DFT results

Within hybrid DFT (HSE06), Fe7Co [R-3m] is found to have an atomic volume of 12.1 Å^3/atom.
Within PET-OMat-S (machine-learned potential), MgNiAs [F-43m] is found to have an atomic volume of 16.2 Å^3/atom.
Within hybrid DFT (HSE06), Be2SrNa2F8 [R-3m] (+1.2% shear, axes [11-20] and [1-100]) is found to have an effective mass of electrons of 0.56 mₑ.
Within PET-OMat-S (machine-learned potential), Fe2TiSi3 [Cmmm] is found to have a G_VRH of 85.15 GPa, a VRH Young's modulus of 218.0 GPa, a ν_VRH of 0.280, a speed of sound (longitudinal, polycrystalline) of 7.609 km/s, a polycrystalline shear wave velocity of 4.205 km/s and a Debye temperature from elastic constants of 578.6 K.
Within PET-OMat-S (machine-learned potential), ordered In0.25Ga0.75Sb0.25As0.75 [P1] is found to have an atomic volume of 26.8 Å^3/atom.
Ca2Sc2O5 [C2/m] was studied in DFT (PBEsol), where its atomic volume equals 12.8 Å^3/atom.
Within EAM (force field), CuAlPt2W2 [P2_1/m] ((001) in-plane biaxial strain of -2%) is found to have an E(ε) − E(0) of 3.927 meV per atom and a mean in-plane stress σ_∥ (positive = tensile) of -2.233 GPa.
Co4RuNi [P-6m2] was studied in r2SCAN+SOC, where its net magnetization equals 1.27 μB/atom.
VWSi4C6 [P3m1] was studied in SevenNet-0 (machine-learned potential), where its enthalpy of formation equals -0.05 eV per atom.
Within DFT (PBEsol), Na4C4P3N [Pmm2] is found to have an enthalpy of formation of 0.51 eV per atom.
Within DFT (r2SCAN), Cu6Ni [C2/m] (-1.5% axial strain in the [010] direction) is found to have a DOS within ~0.2 eV of E_F of 0.409 states/eV per atom, an E(ε) − E(0) of 1.267 meV per atom and a uniaxial normal stress (compression negative) of -2.662 GPa.
Within MS1, Al2CuAgS4 [I-42m] ((001) in-plane biaxial strain of +0.5%) is found to have a calculated minimum direct band gap of 1.855 eV.
AlAgNiTi [F-43m] was studied in DFT (r2SCAN), where its D_calc equals 6.994 g/cm³, its avg. NN distance r_NN equals 2.650 Å, its unit cell dimension a equals 6.120 Å and its mean distance d_avg of the 12 nearest atoms from the Ni site equals 2.787 Å.
V2CrCu [P4/mmm] was studied in DFT (PBEsol), where its Debye temperature from elastic constants equals 442.8 K.
Within HLE16, TeAsI [P2_1/m] ((100) in-plane biaxial strain of +1.2%) is found to have an effective mass of electrons of 0.46 mₑ.
Within DFT (PBEsol), CsCl-type CoSi [Pm-3m] (spins alternating (110) planes) is found to have a net magnetization of 0.00 μB/atom.
Within hybrid DFT (HSE06), AlMo2Ti3 [P4/mmm] (under 4 GPa pressure) is found to have a calculated energy gap of 0.00 eV.
PtP [R-3m] was studied in DFT (PBEsol), where its DOS within ~0.2 eV of E_F equals 0.547 states/eV per atom and its Fermi-surface average of v_F equals 5.946 10⁵ m/s.
Within DFT (r2SCAN), SrSbS4 [P-1] is found to have a hole effective mass (harmonic mean over directions) of 0.998 mₑ.
Within DFT (LDA), V2Ba3O7 [I4/mmm] (ferromagnetic order) is found to have a net magnetization of 0.06 μB/atom.
Within GFN1-xTB (tight binding), Sn3Ge5 [P-43m] is found to have a lowest ω_opt(Γ) (< 0 if imaginary) of 34.19 cm^-1.
Sn3ZrSe8 [P-3m1] was studied in r2SCAN+D3(BJ), where its effective mass of electrons equals 0.44 mₑ.
Within vdW-DF3-opt1, RuPd2NiSi4 [Pm] is found to have an atomic volume of 13.7 Å^3/atom.
Within rev-vdW-DF2, PO2 [Im-3] is found to have an onset energy of strong light absorption (abs. coeff. 10/μm) of 3.880 eV, a power reflection coefficient at 589 nm of 11.96 %, a refractive index n (λ = 589 nm) of 2.057, an imaginary part of the refractive index at 589 nm of 0.000, a refractive index n (λ = 193 nm) of 1.848 and an imaginary part of the refractive index at 193 nm of 0.373.
Within PET-OMAD-S (machine-learned potential), ZnMgSe2 [Pmc21] is found to have a G_VRH of 17.96 GPa, a VRH Young's modulus of 48.45 GPa, a ν_VRH of 0.349, a speed of sound (longitudinal, polycrystalline) of 4.274 km/s, a polycrystalline shear wave velocity of 2.058 km/s and a Debye temperature from elastic constants of 238.0 K.
Within hybrid DFT (HSE06), Mn2TiS6 [P-3m1] is found to have a maximum site-projected spin moment of 3.418 Bohr magnetons.
Within DFT (PBEsol), BiAgNa2S4 [I-4] (remark: doubtful: it relaxed to a cell whose proportions differ from the given one's by over 8%) is found to have an atomic volume of 27.0 Å^3/atom.
BaGa2PbO6 [R-3] was studied in DFT (PBEsol), where its atomic volume equals 15.5 Å^3/atom.
Within r2SCAN+D3(BJ), C7H7N5O2S [P-1] is found to have a lowest ω_opt(Γ) (< 0 if imaginary) of 40.22 cm^-1.
Within BEEF-vdW, ZnSc2CSn [P4/mmm] is found to have an enthalpy of formation of -0.44 eV per atom.
CoRu7 [Fm-3m] was studied in DFT (PBEsol), where its lowest ω_opt(Γ) (< 0 if imaginary) equals 111.6 cm^-1.
Within PET-OMat-S (machine-learned potential), W4Ta2C3N3 [P3m1] is found to have a lowest ω_opt(Γ) (< 0 if imaginary) of 59.50 cm^-1.